Formula & Symmetry & Case & Theory & Remark & Surface energy [J/m²] \\
\hline
FeCo2Al3 & P4/mmm & (110) surface, 4.0 Å film & r2SCAN & doubtful & 2.04 \\